Computed values

[PBE] CoFe2Pt (P2/m): mean distance from the Fe site to its 12 nearest neighbours = 2.626 Å
[PBEsol] FeNi7 (C2/m): mean distance from the Fe site to its 12 nearest neighbours = 2.457 Å
[PBE] CoFePd2 (Cm): mean distance from the Fe site to its 12 nearest neighbours = 2.680 Å